Crystal  Method  Remark  Adsorption free energy in the harmonic approximation at 200 °C and 10 Pa [eV]  Adsorption free energy in the harmonic approximation at 300 °C and 10 Pa [eV]  Adsorption free energy in the harmonic approximation at 400 °C and 10 Pa [eV]
Al(CH2CHCH2)Cl2 adsorbed on Al-terminated NiAl(100)  r2SCAN+rVV10//rev-vdW-DF2  the same calculation in rev-vdW-DF2 missed its lab check on binding energies  -2.09  -1.77  -1.46